Simulation summary

Crystal, Symmetry, System, Method, Theoretical band-gap energy [eV]
MoIrAl, Imma, "(001) face, 11.2 Å thin film", hybrid DFT (HSE06), 0.00